Simulation summary

## Hf6Te5SeS6, sheet
PBEsol results
alloy formation energy referenced to the corresponding HfSeS and HfTeS sheets: 0.707 meV atom⁻¹